When a neutral Al vacancy (site 1 of 5) in monoclinic Al7Ag5 (No. 6) (24-site supercell) is calculated with GGA-PBEsol, the density of states N(E) averaged over approximately E_F ± 0.4 eV is 0.312 states/eV per atom. When tetragonal CoIrCaSi2 (No. 119) is calculated with TM, the density of states N(E) averaged over approximately E_F ± 0.4 eV is 0.383 states/eV per atom. When a neutral N vacancy (site 2 of 4) in rhombohedral Zr2Hf3CN4 (No. 160) (30-site supercell) is calculated with GGA-PBEsol, the density of states N(E) averaged over approximately E_F ± 0.4 eV is 0.286 states/eV per atom. We ran optPBE-vdW on substitutional Br on the O site (site 5 of 5) in monoclinic barium iridium trioxide (BaIrO3) (No. 15) (1 out of 18) and found that its density of states N(E) averaged over approximately E_F ± 0.4 eV is 0.569 states/eV per atom. When a neutral Ni vacancy (site 2 of 4) in rhombohedral Au3Ni8Sc (No. 160) (36-site supercell) is calculated with r2SCAN+rVV10, the density of states N(E) averaged over approximately E_F ± 0.4 eV is 1.088 states/eV per atom. We ran HSE03 on substitutional P on the C site (site 2 of 3) in monoclinic Sn2Ge7C3 (No. 8) (1 out of 9) and found that its density of states N(E) averaged over approximately E_F ± 0.4 eV is 0.076 states/eV per atom. When substitutional Mg on the Si site in fluorite-type cobalt disilicide (1 out of 16) is calculated with GGA-PBEsol, the density of states N(E) averaged over approximately E_F ± 0.4 eV is 0.435 states/eV per atom. We ran PBEsol+SOC on hexagonal CoFe9Mn2 (No. 187) (remark: not the ground state) and found that its density of states N(E) averaged over approximately E_F ± 0.4 eV is 1.708 states/eV per atom, its max. atomic spin moment m_s is 2.621 μB and its maximum absolute site-resolved orbital moment m_orb is 0.094 μB.